We ran G₀W₀@r2SCAN, with spin-orbit coupling where it matters, averaged at 300 K, over all directions on Sr4Nb2O9 (space group P63/m, #176) and found that its mean G₀W₀ electron effective mass is 2.32 m0.
We ran G₀W₀@r2SCAN, with spin-orbit coupling where it matters, averaged at 300 K, over all directions on monoclinic RbTaO3 and found that its mean G₀W₀ electron effective mass is 4.23 m0.
When AgInGeSe4 (space group I-4, #82) is calculated with G₀W₀@r2SCAN, with spin-orbit coupling where it matters, averaged at 300 K, over all directions, the mean G₀W₀ electron effective mass is 0.172 m0.
We ran G₀W₀@r2SCAN, with spin-orbit coupling where it matters, averaged at 300 K, over all directions on orthorhombic BiTaO4 and found that its mean G₀W₀ electron effective mass is 1.48 m0.
When BiGaTe (space group Pnma, #62) is calculated with G₀W₀@r2SCAN, with spin-orbit coupling where it matters, averaged at 300 K, over all directions, the mean G₀W₀ electron effective mass is 0.176 m0.